formula  space group  measured  method  remark  longitudinal speed of sound in a polycrystal [km/s]  transverse speed of sound in a polycrystal [km/s]  elastic Debye temperature [K]
LaSn2Pb  P4/mmm  -  rev-vdW-DF2  -  3.111  1.618  173.8
InGa2Al3As4P2  P1  -  PET-OMAD-S (machine-learned potential)  -  5.220  2.893  338.5
Cd2MgZnS2Se2  Fmm2  -  PBE  -  4.225  2.083  236.5
zincblende HgS  -  HgS (cinnabar, P3121): longitudinal speed of sound 2.4 km/s, transverse speed of sound 1.27 km/s; HgS (phase not stated): Debye temperature 152 K (calorimetric, extrapolated to 0 K)  PBEsol  -  3.279  1.447  165.2
Ge  -  longitudinal speed of sound 5.41 km/s, transverse speed of sound 3.26 km/s, Debye temperature 366 K (cubic, 300 K)  GFN1-xTB (tight binding)  -  4.801  2.592  297.1
Ni  -  longitudinal speed of sound 6040 m/s (298 K), transverse speed of sound 3.017 km/s (fcc, polycrystal), Debye temperature 456 K (calorimetric, specific-heat curve fitting)  MEAM (force field)  -  5.912  3.229  483.4
ordered Hf0.75Zr0.25N  Pm-3m  -  PBEsol  -  6.407  3.692  540.8
Al3GaPAs2Sb  Cm  -  PET-OMat-S (machine-learned potential)  -  5.379  3.089  352.0
Pd  -  longitudinal speed of sound 4.64 km/s (cubic, 0 K), transverse speed of sound 1900 m/s, or 1.9 km/s (fcc), Debye temperature 267 K  EAM (force field)  -  4.659  2.028  278.2
GaSb  -  longitudinal speed of sound 4.26 km/s (298 K), transverse speed of sound 2.52 km/s, Debye temperature 266 K (zincblende, 300 K)  vdW-DF-cx  doubtful  3.972  2.234  239.4
vacancy-ordered double perovskite Rb2SnCl6  Fm-3m  -  PBE  -  2.395  1.319  138.5
galena (PbS)  -  longitudinal speed of sound 3450 m/s, or 3.45 km/s (300 K, ultrasonic pulse-echo), transverse speed of sound 1900 m/s, or 1.9 km/s (300 K, ultrasonic pulse-echo), Debye temperature 229 K (rock salt, 300 K)  r²SCAN  -  3.720  2.094  232.7
sperrylite (PtAs2)  -  Debye temperature 325 K (approximate)  PBEsol  -  5.091  2.927  370.4
zincblende InN  -  InN (P63mc): Debye temperature 660 K (calorimetric, fit over narrow temperature range, heat capacity Debye fit)  PET-OMat-S (machine-learned potential)  -  5.401  2.888  380.3
In4PSbAs2  Pmm2  -  PET-OMat-S (machine-learned potential)  -  3.906  2.178  231.4
rocksalt ScN  -  Debye temperature 721 K  r²SCAN  -  10.10  6.266  912.1